With DFT (PBE), we obtain for TlAuSnF6 [No. 156] a lowest Γ-point phonon frequency excluding acoustic modes (imaginary reported as negative) of -88.57 cm-1, an ε∞ (isotropic average) of 3.277 and a mean long-wavelength refractive index of 1.810.

With SevenNet-0 (machine-learned potential), we obtain for Sr2NiCoO6 [P4/mmm] a C44 of 47.03 GPa.